Calculated properties

InAl3P4 (Pm), at 1 GPa by HSE06@PBE → calculated band gap 2.25 eV